Calculated properties

With r2SCAN+rVV10, we obtain for tricarbonyl(2,3-dimethylbutadiene)ruthenium adsorbed on Ru(0001), with a full layer of H in fcc hollows (not dissociated, surface concentration 0.99E14 cm-2) a net Bader charge on the adsorbate of 0.00 e and a work function change on adsorption of 0.48 eV.
Calculations on an O atom (in Cl2HHfO; bonded to H and Hf, and to Hf of the surface; accepting an H bond from O) of the adsorbed product of the step O-HfCl3* + H2O → O-HfCl2(OH)* + HCl (earlier: HfCl4 binds at O-H and loses Cl as HCl) on amorphous HfO2 with 6.7 OH per nm² (coverage 0.84 per nm²) with HSE06 ΔSCF on r2SCAN+rVV10 geometries (remark: its lab check passed, but had no case like this; one small patch, and a learned potential made the glass; the product may have lower forms) yield a core-level O 1s binding energy (from the vacuum level of the adsorbate-free surface, calibrated to one measured line) of 536.50 eV and a core-level O 1s binding-energy shift (relative to the substrate's own line) of 2.15 eV.